{"compound": "bare TiN(100)", "system": "reaction Ru(cymene)(chd) → Ru(chd)* + cymene* (Ru(cymene)(chd) = (1,3-cyclohexadiene)(p-cymene)ruthenium) at a full inhibitor layer of acetic acid (bound by AcOH → C2H3O2* + ½ H2; 5.6 per nm²), less one molecule per cell,, 1.78 nm² cell", "method": "r2SCAN+rVV10", "remark": "not checked against measurements; from a constrained structure, not a true saddle", "energy of the transition state with respect to the separated reactants [eV]": 3.98, "reaction barrier from the adsorbed state [eV]": 5.08, "shift of the transition-state energy by the inhibitor, inhibited less uninhibited surface, each at its best site [eV]": 4.16}
{"compound": "bare tungsten(110)", "system": "reaction AlMe3 → AlMe2* + Me* (AlMe3 = trimethylaluminium) at a full inhibitor layer of aniline (bound by aniline → C6H6N* + ½ H2; 2.7 per nm²), less one molecule per cell,, 1.48 nm² periodic slab, gas held at 10 Pa", "method": "transition-state theory on rev-vdW-DF2//r2SCAN+rVV10", "remark": "not checked against measurements; the product can fall back, so it assumes a further step that takes 1 s; with estimated vibrations", "log10 of the net rate per site in s⁻¹ at 150 °C, ignoring competing reactions": 2.7, "log10 of the net rate per site in s⁻¹ at 250 °C, ignoring competing reactions": 2.2, "log10 of the net rate per site in s⁻¹ at 350 °C, ignoring competing reactions": 1.0}
{"compound": "amorphous HfO2 film surface with an areal OH density of 6.7/nm²", "system": "reaction O-H* + Y(MeCp)3 → O-Y(MeCp)2* + MeCpH (Y(MeCp)3 = tris(methylcyclopentadienyl)yttrium) at a full inhibitor layer of butanethiol (bound by BuSH + OH* → C4H9S* + H2O; 3.3 per nm²), less one molecule per cell,, slab cell with a surface area of 1.19 nm²", "method": "optB88-vdW//r2SCAN+rVV10", "remark": "not checked against measurements; an unconfirmed saddle; one patch of a glass that a learned potential made", "energy of the transition state with respect to the separated reactants [eV]": -0.94, "reaction barrier from the adsorbed state [eV]": 0.71, "shift of the transition-state energy by the inhibitor, inhibited less uninhibited surface, each at its best site [eV]": 0.20}
{"compound": "amorphous SiO2 film surface with an areal OH density of 4.1/nm²", "system": "reaction O-H* + Ir(MeCp)(chd) → O-Ir(MeCp)(chd·H)* (Ir(MeCp)(chd) = (1,3-cyclohexadiene)(methylcyclopentadienyl)iridium), 1.45 nm² periodic slab, gas held at 10 Pa", "method": "transition-state theory on rev-vdW-DF2//r2SCAN+rVV10", "remark": "this method missed its lab check on sticking probabilities; one patch of a glass that a learned potential made; the saddle may be that of another motion; the slab has a lower form; with estimated vibrations", "log10 of the rate constant from the adsorbed state in s⁻¹ at 250 °C": 4.3}
{"compound": "wurtzite CoO(0001) with 5.7 bridging OH per nm² (a model of cobalt's native oxide), carrying the product of O-H* + Mo(NtBu)2(NMe2)2 → O-Mo(NtBu)2(NMe2)* + HNMe2", "system": "H2 adsorbed, 1.40 nm² cell", "method": "r2SCAN+rVV10", "remark": "the reference surface relaxed to a lower form", "dipole moment change per cell upon adsorption (positive end outward = positive) [e Å]": 0.01, "vibrational zero-point term in the adsorption energy [eV]": 0.04, "adsorption entropy ΔS_ads at 250 °C and 1 bar, harmonic approximation [J/(mol K)]": -63}
{"compound": "amorphous Al2O3 at 7.2 OH·nm⁻² bearing the O-Mo(PhEt)(PhEt·H)* species left when Mo(PhEt)2 reacts with O-H* and the H goes onto one ethylbenzene ring", "system": "H2 adsorbed, 2.22 nm² periodic slab, gas held at 10 Pa", "method": "transition-state theory on optB88-vdW//r2SCAN+rVV10", "remark": "not checked against measurements; one patch of a glass that a learned potential made; the slab has a lower form", "log10(equilibrium coverage) of the molecularly adsorbed species at 250 °C, as a fraction of sites and with reactions neglected": -7.3}
{"compound": "bare ruthenium(0001)", "system": "reaction HfCp(NMe2)3 → C11H22HfN3* + H* (by C-H scission; HfCp(NMe2)3 = (cyclopentadienyl)tris(dimethylamido)hafnium) at a full inhibitor layer of butyl(dimethylamino)dimethylsilane (bound by SiMe2(nBu)(NMe2) → SiC8H20N* + ½ H2; 1.9 per nm²), 1.57 nm² periodic slab, gas held at 10 Pa", "method": "transition-state theory on rev-vdW-DF2//r2SCAN+rVV10", "remark": "not checked against measurements; a product has no bond to the surface, and might desorb; the inhibitors move aside, over an unknown barrier; with estimated vibrations", "log k_b (base 10, backward reaction, s⁻¹) at 250 °C": 6.2}
{"compound": "β-Si3N4(0001) with 6.0 OH and 6.0 NH per nm², carrying the product of O-H* + Mo(NtBu)2(NMe2)2 → O-Mo(NtBu)2(NMe2)* + HNMe2", "system": "H2 adsorbed, slab cell with a surface area of 1.50 nm²", "method": "r2SCAN+rVV10", "remark": "not checked against measurements; the precursor's own reaction is doubtful; the slab has a lower form", "molecular adsorption energy (negative if bound) [eV]": -0.06}
{"compound": "uncovered TiN(100) compared with amorphous SiO2 having an OH density of 4.1 nm⁻²", "system": "initial uptake of dimethylbis(methylcyclopentadienyl)hafnium with no inhibitor, 10 Pa precursor partial pressure", "method": "transition-state theory on optB88-vdW//r2SCAN+rVV10 (no better than guessing on published processes)", "remark": "r2SCAN+rVV10 missed its lab check on sticking probabilities; first steps on ideal surfaces, not a film's selectivity; one patch of a glass that a learned potential made; the limits are for a further step that takes 1 s or no time; the slab has a lower form; this approach missed its lab check on selectivity; uptake on TiN(100) may be too high", "log₁₀ of uptake rate on TiN(100) over SiO2 (lower limit, 150 °C)": -8.7, "log₁₀ of uptake rate on TiN(100) over SiO2 (lower limit, 250 °C)": -8.1, "log₁₀ of uptake rate on TiN(100) over SiO2 (lower limit, 350 °C)": -7.3, "upper bound of the log10 uptake-rate ratio of TiN(100) to SiO2 at 150 °C": -6.3, "upper bound of the log10 uptake-rate ratio of TiN(100) to SiO2 at 250 °C": -6.2, "upper bound of the log10 uptake-rate ratio of TiN(100) to SiO2 at 350 °C": -5.7}
{"compound": "H-passivated Si(110) with a single H bonded to every outermost Si atom", "system": "reaction Si-H* + MoO2Cl2 → Si-MoO2Cl* + HCl, 1.25 nm² periodic slab, gas held at 10 Pa", "method": "transition-state theory on optB88-vdW//r2SCAN+rVV10", "remark": "r2SCAN+rVV10 missed its lab check on sticking probabilities; a higher saddle may lie on the way; a spin crossing wasn't calculated; an unconfirmed saddle; from a constrained structure, not a true saddle; the product isn't quite the equation's", "log10 of the net rate per site in s⁻¹ at 150 °C, ignoring competing reactions": -15.9, "log10 of the net rate per site in s⁻¹ at 250 °C, ignoring competing reactions": -12.8, "log10 of the net rate per site in s⁻¹ at 350 °C, ignoring competing reactions": -10.7, "log10 of the net rate per site in s⁻¹ at 450 °C, ignoring competing reactions": -9.2}
{"compound": "bare β-Mo2N(001)", "system": "reaction Hf(NMe2)4 → C8H23HfN4* + H* (by C-H scission, on the surface's metal atoms; Hf(NMe2)4 = tetrakis(dimethylamido)hafnium), 1.44 nm² periodic slab, gas held at 10 Pa", "method": "transition-state theory on rev-vdW-DF2//r2SCAN+rVV10", "remark": "this method missed its lab check on sticking probabilities; assumes that the H is carried off; its electronic state is in doubt; r2SCAN+rVV10's magnetism here may be an artefact; the slab has a lower form", "log10 of the net rate per site in s⁻¹ at 150 °C, ignoring competing reactions": 4.1, "log10 of the net rate per site in s⁻¹ at 250 °C, ignoring competing reactions": 4.1, "log10 of the net rate per site in s⁻¹ at 350 °C, ignoring competing reactions": 4.0, "log10 of the net rate per site in s⁻¹ at 450 °C, ignoring competing reactions": 4.0}
{"compound": "0.50 ML O/Mo(110) in the (2×1) phase (3-fold hollow sites)", "system": "reaction Hf(NMe2)4 → HfC6H18N3* + C2H6N* (Hf(NMe2)4 = tetrakis(dimethylamido)hafnium) at a full inhibitor layer of butanethiol (bound by BuSH → C4H9S* + ½ H2; 5.0 per nm²), less one molecule per cell,, 1.82 nm² periodic slab, gas held at 10 Pa", "method": "transition-state theory on rev-vdW-DF2//r2SCAN+rVV10", "remark": "not checked against measurements; from a constrained structure, not a true saddle; the final products' energy is unknown; the inhibitors move aside, over an unknown barrier; the reference layer relaxed to a lower form; with estimated vibrations", "log10 of the net rate per site in s⁻¹ at 150 °C, ignoring competing reactions": -40.9, "log10 of the net rate per site in s⁻¹ at 250 °C, ignoring competing reactions": -34.5, "log10 of the net rate per site in s⁻¹ at 350 °C, ignoring competing reactions": -30.1}